DFT results

Within DFT-r2SCAN, Ti5Si(10-11) surface [R32] is found to have an E_surf of 2.2 J/m^2.
Within r²SCAN+U+rVV10, Cr9Si2O15(CH3)2(BO3) [P-1] is found to have a layer exfoliation energy of 5.0 meV/Å².
LiBS2 [I-42d] was studied in DFT-r2SCAN, where its r2SCAN-calculated ε_inf equals 5.10.
Within r²SCAN+rVV10, AgCl [Cmcm] is found to have a formation energy per atom of -0.6 eV/atom. In experiments on AgCl (cubic, Fm-3m), the formation enthalpy is -127 kJ/mol (298 K).
Within DFT-r2SCAN, Al2Cu2Fe [I4/mmm] is found to have a ρ of 6.52 g cm⁻³, an E_hull (compound itself excluded from the hull) of 22 meV/atom, an energy of cohesion of 4.15 eV/atom and an electronic DOS g(EF) of 0.32 per eV per atom.
MgBaO2 [P3_121] was studied in DFT-r2SCAN, where its ⟨γ⟩_Wulff equals 1.07 J/m^2, its Wulff area fraction of the main facet family equals 31 %, its particle flatness (Wulff model) equals 1, its elongation of the crystal's equilibrium form equals 1, its sphericity of the Wulff shape equals 0.97 and its formation energy ΔEf for a 5 nm crystallite equals -2.671 eV/atom.
BiCoTeO6 [P-31c] was studied in DFT-HSE06, where its calculated bandgap energy equals 3.2 eV.
Pd3Ni2Te5Se5 [Cm] was studied in r²SCAN+rVV10, where its formation energy per atom equals -0.3 eV/atom.